Formula  Symmetry  Case  Theory  Result
(112̄0)-oriented Ta₂W₃Mo₄ surface  P3̄m1  8.9 Å thick film  PET-OMat-S (machine-learned potential)  E_surf 2.9 J m-2
EuHg₃  -  (0001)-oriented slab, about 8 Å thick, with lanthanum in place of the outermost europium  HSE06  max. atomic spin moment ms 7.034 Bohr magnetons
CsHgInCl₆  P312  -  OFR2  calculated bandgap 2.9 eV
K₂HfPoO₆  Fm3̄m  Nb substituting for Hf (Nb_{Hf}), substitution level 1/4  PET-MAD-S 1.6 (machine-learned potential)  substitution energy 0.9 eV
HfZr₄Ag  P4/mmm  -  LDA  DOS near EF (about ±0.4 eV) 1.137 states/eV per atom
ordered CuIn₀.₅Al₀.₅O₂  Pmma  neutral Al vacancy (V_{Al}), supercell of 32 atoms  r2SCAN+D3(BJ)-ATM  net μ_spin per cell 3 Bohr magnetons; max. atomic spin moment ms 0.288 Bohr magnetons
(001)-oriented Ba₂VO₄ surface  I4/mmm  13.3 Å thick film  MS0  electron affinity (EA) 0.6 eV
Nb3N2  R-3c  (10-11) surface, 8.7 Å film  PBEsol  vacuum work function 3.4 eV
LaCu2InO4  P-3m1  (11-20) surface, 9.0 Å film  r2SCAN  E_surf 0.6 J m-2
Ag₄Zn₅Al  P4/mmm  -  r2SCAN  mean atomic volume 16 Å^3/atom
BaMo6Te8  R-3  neutral Te vacancy (4-fold site), 30-atom cell, from the pure elements  PET-OMAD-S (machine-learned potential)  formation energy 2.7 eV
(001)-oriented MgY₂Se₃ surface  I4/mmm  8.6 Å thick film  mBEEF  vacuum work function 2.2 eV
MgZrAg  -  (110)-oriented slab, ~12 Å thick, indexed on the ordered crystal's axes, outermost Ag replaced by Zn  r2SCAN  DOS near EF (about ±0.2 eV) 0.604 states/eV per atom
Pd9CuIn2  P4/mmm  neutral Cu-on-Pd antisite (site 2 of 4), 24-atom cell  HSE06  DOS near EF (about ±0.4 eV) 0.520 states/eV per atom
rock-salt CdS  Fm-3m  Pd substituting for Cd, 1 in 27  MACE-MPA-0+D3(BJ) (machine-learned potential)  substitution energy 1.3 eV
(100)-oriented MgLaPdSi₂ surface  I4̄m2  12.5 Å thick film  r2SCAN  nearest-neighbor distance averaged over all atoms 2.604 Å; height difference between the highest and lowest nuclei in the film 11.10 Å; separation of the closest pair of atoms 2.348 Å